DFT results

Calculations on Pd3Ga (Pm-3m) (wavelength: 633, thickness: 10) with r2SCAN, from the optical spectrum yield a plasma frequency ω_p of the free electrons of 5.35 eV.
Calculations on Ca2MgTl3 (P4/mmm) (wavelength: 250, thickness: 10) with PBE, from the optical spectrum yield a plasma frequency ω_p of the free electrons of 6.24 eV.